Calculated properties

We ran DFT-r2SCAN on an O atom (bonded to 2 In and 1 Ga at 1.87 to 2.29 Å) in amorphous In-Ga oxide (In:Ga = 2:1) (defect-free, quenched sample 8) (remark: such values missed their lab check; a learned potential made the glass) and found that its C_Q (e²qQ/h) of ¹⁷O is 4.40 MHz and its electric-field-gradient (EFG) asymmetry η is 0.63.

We ran LAK on r²SCAN geometries on an O atom (bonded to 2 Ga and 1 Zn; 3.02 Å from the defect) at interstitial H (charge +1; as a hydroxyl; nearest metals Zn at 2.4 Å, Zn at 2.4 Å, Zn at 2.6 Å, Ga at 2.8 Å and Zn at 2.8 Å) in In-Ga-Zn oxide (amorphous, 1:3:6 metal atomic ratio) (remark: such values missed their lab check; a learned potential made the glass; includes a lasting rearrangement of the glass) and found that its C_Q (e²qQ/h) of ¹⁷O is 5.14 MHz.

We ran HSE06 on r²SCAN geometries on an O atom (bonded to 2 In and 1 Ga; 2.58 Å from the defect) at an O vacancy holding two H (charge 0; as two H on metals; the missing O was bonded to 2 In, 1 Ga and 1 Zn; nearest metals In at 2.0 Å, In at 2.2 Å, Ga at 2.3 Å, Zn at 2.8 Å and Ga at 3.3 Å) in amorphous In-Ga-Zn oxide (In:Ga:Zn = 3:1:2) (remark: such values missed their lab check; a learned potential made the glass; includes a lasting rearrangement of the glass) and found that its C_Q (e²qQ/h) of ¹⁷O is 5.36 MHz.

When the F–Li complex (F_O–Li_Be) in wurtzite BeO (most favourable atomic arrangement for each defect charge) is calculated with HSEsol (remark: not checked against measurements), the Ω_rel at q = 0 is 4.9 Å³, the slope of the defect formation energy versus biaxial strain in the (001) plane (tensile positive) for charge state 0 is -125 meV/%, the lowest slope of formation energy vs. tensile strain among defect orientations, uniaxial stress along [100], charge 0 is -52 meV/% and the dE_f/dε for uniaxial stress ∥ [100] (ε > 0 in tension, q = 0, max. over orientations) is -44 meV/%.

When interstitial B in Ta2N (space group P-31m) (most stable site, B takes a site of N and pushes that atom out, B next to 6 Ta, host N displaced off the lattice sites, B taken from B2H6 with release of H2) is calculated with DFT-r2SCAN (remark: not checked against measurements; the lowest interstitial has a host atom off its site, which may take a high barrier to reach; in the undisturbed crystal it would dissolve less, bind to vacancies more strongly and perhaps move faster), the heat of solution without zero-point correction is 0.23 eV and the solution energy E_sol including zero-point energy is -0.07 eV.

We ran r²SCAN+rVV10 on an isolated Mn adatom on Al(111) under 1.5% biaxial compressive strain (remark: this method missed its lab check on metal adatoms) and found that its atomic adsorption energy with respect to the isolated atom (negative means binding) is -2.092 eV.

When phosphorus diffusion along the Σ5 (310)[001] symmetric tilt grain boundary in fcc iridium is calculated with RPBE (remark: the same calculation in r2SCAN missed its lab check), the Arrhenius activation energy for diffusion along [001], including any point-defect formation term is 1.49 eV, the Arrhenius activation energy for diffusion along [1-30], including any point-defect formation term is 1.52 eV, the activation energy in the easiest direction minus the bulk value is -0.56 eV and the lowest grain-boundary diffusion activation energy relative to bulk, including the segregation energy is -2.71 eV.

We ran rev-vdW-DF2 on the reaction CH₃OH* + I* → CH₃O* + HI* on the Mo(111) surface (remark: not checked against measurements) and found that its ΔE_rxn (species adsorbed separately) is 1.31 eV.

We ran r²SCAN+rVV10 on Ni on As's site in alpha-As2Te3 (space group C2/m) (on the 4i site with 6 Te neighbours at a mean 2.88 Å) (remark: this charge state isn't settled) and found that its Bader charge on Ni for defect charge state q = -1 is 0.39 e.

When an N atom (bonded to 2 C and Si, and to Si of the surface) of intact adsorbed SiMe3(NMe2) on bare 4H-SiC(11-20) (coverage 0.93 per nm²) is calculated with HSE06 ΔSCF on r²SCAN+rVV10 geometries (remark: its lab check passed, but had no case like this; at best metastable, as a reacted form is lower), the EB(N 1s) (adsorbate-free surface E_vac = 0, calibrated to one experimental line) is 405.52 eV.

We ran RPBE on r²SCAN geometries on diffusion of interstitial Sb in C₂SiTi₃ (space group P6₃/mmc, No. 194) (remark: not checked against measurements; a lower path may be missing) and found that its barrier to migration parallel to the (001) plane is 1.52 eV and its dissolution energy of Sb at the rate-limiting saddle point (reference: bulk antimony) is 3.06 eV.

We ran CCSD(T)//ωB97X-D3(BJ) on the gas-phase protolysis SiF4 + HBr → SiBrF3 + HF and found that its enthalpy of reaction at 298 K is 69.6 kJ/mol.